First-principles data

[r2SCAN+rVV10] clean Cu(100), N atom (in NH2; bonded to 2 H, and to 2 Cu of the surface) of the adsorbed product of the step NH3 → NH2* + H* (NH3 dissociates at a bond to H), adsorbed at a surface density of 0.99 × 10¹⁴ per cm² (remark: the product may have lower forms): distance from N to its nearest bonded H neighbour = 1.01 Å, distance from N to its farthest bonded H neighbor = 1.02 Å, adsorbate–substrate bond distance d(N–Cu) = 1.95 Å, z coordinate relative to the highest non-hydrogen atom of the slab without adsorbate = 1.6 Å
[DD-PBE0 on HSE06 geometries] zinc-blende Si0.5Ge0.5, W_i center, an ordered alloy, charge +1, spin 1/2, about C3v symmetry, nucleus: Si with 4 Ge at 2.40 to 2.43 Å and 1 W at 2.52 Å, 2.52 Å from the atom with the most spin (remark: sensitive to the k-mesh; rough, as it's sensitive to the k-mesh; the isotropic part lacks core polarization): Fermi-contact hyperfine coupling a for silicon-29 = 27.4 MHz, anisotropic HF interaction constant b for ²⁹Si (defined by A∥ = a + 2b) = -0.60 MHz
[HSE06 ΔSCF on r2SCAN+rVV10 geometries] CH3/Si(111) (1 ML, atop), F atom (in ClF, which has no bond to the surface; bonded to Cl) of reacted ClF3 (split into ClF (with no bond to the surface), CH3F (with CH3 from the slab, with no bond to the surface) and F (on Si)), adsorbed at a surface density of 0.87 × 10¹⁴ per cm² (remark: other products may be lower; less sure, as electrons probably drifted into a level that the hole pulls down; a charge-transfer final state, so the main line may lie higher): BE(F 1s) relative to E_vac of the surface prior to adsorption (single-line experimental calibration) = 689.23 eV
[r2SCAN] 4H-SiC [P63mc], B on C's site next to Si on C's site, in its lowest form at each charge (remark: not checked against measurements): trap level Et − Ev (+/0) = 0.65 eV, shift per unit pressure of the (+1/0) defect level measured from the valence band edge, ET − EV = 11 meV/GPa, rate of change with pressure of EC − ET for the (+1/0) level = -8 meV/GPa
[LDA] layered hexagonal (held flat) GaN with P on 4.17% of the anion sites, relaxed lattice, Ga48P2N46 simulation cell (remark: not checked against measurements): lattice constant a = 3.298 Å, c-axis length = 4.779 Å
[r2SCAN] O dangling bond (backed by one Si) near the interface of SiO2 on Si0.75Ge0.25(001) strained to Si, 5.3 Å into the amorphous SiO2 from interface 1, total charge +1, reaction: O-H + H on an anion → bare O + H2 (remark: one path at one site in one model; only H's modes are counted; not checked against measurements): vibrational zero-point term in the forward activation barrier for ¹H = -0.266 eV, ZPE correction to the forward barrier (D) = -0.188 eV, ZPE correction to the reverse activation energy (H) = -0.037 eV, ZPE(transition state) − ZPE(final state) for deuterium = -0.026 eV, reaction-energy shift from zero-point motion for ¹H = -0.229 eV, zero-point vibrational energy (ZPVE) correction to the energy of reaction, deuterium case = -0.162 eV
[transition-state theory with Eckart tunneling on r2SCAN-D4//ωB97X-D3(BJ)] the gas-phase protolysis SiI3OCH3 + HI → SiI4 + CH3OH (remark: the same calculation in ωB97M-V missed its lab check on rates): log10 k at 100 °C (high-pressure limit, k in cm³ molecule⁻¹ s⁻¹) = -28.6, log10 k at 200 °C (high-pressure limit, k in cm³ molecule⁻¹ s⁻¹) = -25.5, log10 k at 300 °C (high-pressure limit, k in cm³ molecule⁻¹ s⁻¹) = -23.6, log10 k at 400 °C (high-pressure limit, k in cm³ molecule⁻¹ s⁻¹) = -22.2
[r2SCAN+rVV10] single Pb atom on free-standing monolayer 1H-MoSe2 with a V_MoSe3 vacancy complex (one Mo and three neighbouring Se, cut from the upper face), adsorption site on approach from below (remark: this method missed its lab check): height above the mid-plane of the sheet = -2.51 Å
[RPBE ΔSCF on r2SCAN+rVV10 geometries] bare, unpassivated (100) TiN, surface N atom (bonded to 5 Ti, and to Zr of the adsorbate; 0.1 Å above the adsorbate-free surface's top heavy atom) beside the adsorbed product of the step ZrCp(NMe2)3 → Zr(C5H5)(NMe2)2* + NMe2*, adsorbed at a surface density of 0.86 × 10¹⁴ per cm² (remark: its lab check passed, but had no case like this; the program warned about the relaxation's electronic state; the product may have lower forms): N 1s core-level binding energy (CLBE, Fermi-level reference, aligned to one measured peak) = 397.51 eV, XPS chemical shift of N 1s from the substrate component = 0.29 eV
[r2SCAN] self-trapped holes (a peroxide at charge +2) in amorphous InGaZnO4 (cooled at 270 K/ps), within a few angstroms of a valence-band-edge oxygen atom, originally with zinc neighbors at 1.94, 1.99 and 2.00 Å and one indium at 2.22 Å (remark: a learned potential made the glass; not checked against measurements, and a related check on crystals missed; one site in one model): trap depth Ec − Et (2+/0) = 1.17 eV, trap level Et − Ev (2+/0) = 0.31 eV
[HSE06 on r2SCAN geometries] amorphous In-Ga-Zn-O (In:Ga:Zn = 3:1:1), O atom (bonded to 4 In; 2.32 Å from the defect) at an O vacancy holding one H (charge +1; as H on metal; the missing O was bonded to 4 In; nearest metals In at 2.1 Å, In at 2.3 Å, In at 2.3 Å, In at 2.5 Å and In at 3.1 Å) (remark: such values missed their lab check; a learned potential made the glass): ¹⁷O QCC (C_Q) = 1.62 MHz
[DD-r2SCAN] GaN, (N_i–Fe_Ga) defect complex, charge-state-specific ground-state geometry (remark: not checked against measurements): trap level Et − Ev (+/0) = 1.87 eV, shift per unit pressure of the (+1/0) defect level measured from the valence band edge, ET − EV = -10 meV/GPa, rate of change with pressure of EC − ET for the (+1/0) level = 47 meV/GPa
[r2SCAN] amorphous In-Zn-O with In:Zn = 5:1, O atom (bonded to 3 In and 1 Zn; 3.31 Å from the defect) at an O vacancy holding one H (charge -1; as H on metal; the missing O was bonded to 3 In; nearest metals In at 1.7 Å, In at 2.0 Å, In at 2.3 Å, In at 2.9 Å and Zn at 3.4 Å) (remark: not checked against measurements; a learned potential made the glass; the structure isn't a minimum in HSE06; it may ionize in a larger cell; metals trap two of the electrons, and in HSE06 such forms are almost never as stable as charge +1; without the cell's charged background, about 0.2 eV higher per unit of positive charge; with the core hole its sign may differ): initial-state O 1s core-level shift (CLS) from the mean O binding energy in the defect-free film = 0.46 eV, ΔEB(O 1s, initial state) with respect to the same site in the defect-free cell = 0.01 eV
[HSE06] substitutional nitrogen (N_O) near the interface in an amorphous HfO2-on-InGaZn4O7 stack, both layers amorphous, 2.8 Å from interface 2 in a-HfO2, coordinated by 3 Hf and 1 Zn (remark: one site in one model; includes a wider rearrangement of the stack; not converged with the cell's size; this method missed its lab check; includes rebonding): vertical CTL (+1 → +2) referenced to the VBM of a-InGaZn4O7 = 0.26 eV, lattice relaxation energy following the vertical +1 → +2 transition = 1.69 eV, ΔQ (+2/+1) = 25.8 amu^½ Å
[r2SCAN-D4/SMD//B3LYP-D4 with no outer waters] aqueous conversion of [CoBr(H2O)5]²⁺ (octahedral, singlet) to [CoBr(H2O)5]²⁺ (octahedral, quintet) (remark: not checked against measurements; a species may have a lower form): ΔG°(25 °C) = 11.8 kJ/mol
[HSE06 (relaxed in HSE06)] a-In-Mg-O (In:Mg = 5:1) containing an H_i defect, 145-atom cell, configuration 6 (remark: a learned potential made the glass; the activation energy is too high, to judge by measurements on In-Ga-Zn oxides): long-range diffusion barrier relative to the most stable site, q = +1 = 1.54 eV
[ωB97M-V//ωB97X-D3(BJ)] gas-phase ion-pair formation e⁻ + MnEt(CO)5 → MnEt(CO)4⁻ (rearranged) + CO⁺ + e⁻ (remark: not checked against measurements; far from the other functionals): 0 K thermochemical threshold energy = 13.80 eV
[PBEsol ΔSCF on r2SCAN+rVV10 geometries] bare Cu2O(111), Si atom (in H8NSi3; bonded to 3 H and N, and to Cu of the surface) of reacted trisilylamine (split into H8NSi3 (on Cu and O) and H (on Cu)), coverage 0.81 per nm² (remark: not checked against measurements; another termination may be more stable; the surface is metastable, as it has a lower form; other products may be lower): Si 2p3/2 XPS chemical shift vs. the Si atom bonded to 3 H and N in the free SiH3(NSi2H6) molecule = -0.56 eV
[PBEsol] Ni [Fm-3m, cubic], suspended 0.47 nm diameter [111]-oriented nanowire, periodic cell containing 10 atoms (remark: a lower magnetic state may have been missed): max. site magnetic moment = 0.84 μB, algebraically smallest magnetic moment on any atom (largest moment defined as positive) = 0.76 μB, sum of local magnetic moments per 10-atom cell = 8.06 μB
[B3LYP-D4/C-PCM] third transition state in the aqueous cleavage of the Si-O bond of Si(CH2CH2CF3)(OH)2-OSiH3 (a cluster model of a low-k film or a silane's monolayer) by HF with H3O⁺, 3 further explicit waters, etchant at 1 mol/L, its parts already together, associative path; at this point: H transfer: Si–O distance to the leaving group = 1.975 Å, magnitude of the imaginary wavenumber = 335 1/cm
[transition-state theory on PBEsol with r2SCAN+rVV10's prefactor] lone Mn ad-atom on Al(100) (remark: the same calculation in r2SCAN+rVV10 missed its lab check on barriers): hopping rate per path in the easiest direction at 25 °C = 6.7e-06 s⁻¹, hopping rate per path in the easiest direction at 100 °C = 0.027 s⁻¹, hopping rate per path in the easiest direction at 250 °C = 360 s⁻¹, hopping rate per path in the easiest direction at 400 °C = 68000 s⁻¹
[LDA] single quintuple layer of GaInTe3 in the α-In2Se3 type with Te-Ga-Te-In-Te atomic sheets from the bottom, top-tetrahedral reversed form strained to the lattice of the bottom-tetrahedral polar form (remark: not checked against measurements; the reversed form is unstable): V(top vacuum) − V(bottom vacuum) = 0.762 V
[rev-vdW-DF2//r2SCAN+rVV10] hydroxylated α-cristobalite SiO2(101) (4.9 OH/nm², single silanols), etch step (*NH)Si(CH3)3 + HF(g) + H2O(g) → *NH2 + H2O(g) + SiF(CH3)3(g) (HF breaking the last Si-N back bond, with H2O as the proton's relay), simulation box with 1.63 nm² in-plane area (remark: not checked against measurements; a better way to the gas may need less): product desorption energy (total for both gas molecules) = 1.13 eV
[r2SCAN with HSE06 band edges] orthorhombic YF3, Ar_i center, μi = μi(pure element) for every species (remark: a lower state may be missing; not checked against measurements): formation energy ΔEf with the Fermi level at the center of the bandgap = 5.16 eV, favored charge state for the Fermi level at the gap center = 0.00 e